HISS predicts that trigonal Co<sub>2</sub>Al<sub>3</sub> [P-3m1] has a cell volume per atom of 12.9 Å^3/atom.
PBEsol predicts that tetragonal SrHg<sub>2</sub>Ga<sub>2</sub> [I4/mmm] has a cell volume per atom of 23.5 Å^3/atom.
r2SCAN predicts that monoclinic SnGeSi [C2/m] ((100)-plane biaxial strain: -0.8%) has a cell volume per atom of 25.2 Å^3/atom.
r2SCAN predicts that rhombohedral Mg<sub>3</sub>Zn<sub>4</sub>S<sub>5</sub>Se<sub>2</sub> [R3m] has a cell volume per atom of 21.8 Å^3/atom.
optB88-vdW predicts that rhombohedral CdTl<sub>4</sub>Sb<sub>4</sub>Te [R3m] has a cell volume per atom of 39.4 Å^3/atom.
HSE12s predicts that Cu2HfAs2 [P-3m1] has a cell volume per atom of 17.3 Å^3/atom.
vdW-DF predicts that monoclinic SnFBr [C2/m] (P = 8 GPa) has a cell volume per atom of 20.5 Å^3/atom.
r2SCAN+SOC predicts that orthorhombic TaTiSi<sub>2</sub> [Amm2] has a cell volume per atom of 14.9 Å^3/atom.
HSE06 predicts that trigonal ordered Ba<sub>0.5</sub>Sr<sub>0.5</sub>AgP [P-3m1] ((0001)-plane biaxial strain: -2.4%) has a cell volume per atom of 24.0 Å^3/atom.
HSE06 predicts that orthorhombic Ti<sub>2</sub>MnFePt<sub>4</sub> [Cmmm] has a cell volume per atom of 14.9 Å^3/atom.
PBEsol gives rhombohedral ordered In<sub>0.5</sub>Al<sub>0.5</sub>As<sub>0.25</sub>Sb<sub>0.75</sub> [R3m] a cell volume per atom of 30.2 Å^3/atom.
PET-OMAD-S (machine-learned potential) predicts that monoclinic LaWN<sub>3</sub> [P2<sub>1</sub>/m] (remark: doubtful: it relaxed to a cell whose proportions differ from the given one's by over 8%) has a cell volume per atom of 17.6 Å^3/atom.